First-principles data

- gas-phase reaction Al(MeCp)(CH3)2 → Al(MeCp)(CH3) + CH3: PBE0-D3(BJ) (remark: not checked against measurements) reaction enthalpy at 298 K 310.2 kJ/mol, reaction entropy at 298 K and 1 bar 166 J/(mol K)
- gas-phase reaction Ir(Me-amd)(cod) + H2 → IrH(cod) + HMe-amd, Me-amd: N,N'-dimethylacetamidinato, cod: 1,5-cyclooctadiene: CCSD(T)//PBE0-D3(BJ) (remark: not checked against measurements) reaction enthalpy at 298 K 174.4 kJ/mol
- gas-phase reaction PhMe → cyclo[CCHCHCHCHCH] + CH3: rev-vdW-DF2//PBE0-D3(BJ) (remark: not checked against measurements) reaction enthalpy at 298 K 423.5 kJ/mol
- gas-phase reaction Al(dmap)(CH3)2 → Al(CH3N(CH3)CH2CH(CH2)O)(CH3) + CH4, dmap: 1-dimethylamino-2-propoxide: ωB97M(2)//PBE0-D3(BJ) (remark: not checked against measurements) reaction enthalpy at 298 K 113.5 kJ/mol